DFT results

U2TaWN6 in C2/m by r²SCAN → formation energy per atom -1.28 eV per atom
C₂F₆Na₂O₄Sb₂ in C2/c, #15 by r²SCAN+rVV10 → compression modulus 34 GPa
Mg₂O₆ScTa in R3, #146 by DD-r²SCANH with spin-orbit coupling → calculated energy band gap 7.15 eV
NpSc2Hf2Pt5 in Cmcm by r²SCAN → magnetic moment per atom 0.00 μB per atom